Simulation summary

Hf3TiSe4Te4, two-dimensional crystal by PBE+SOC → computed Eg 0.00 eV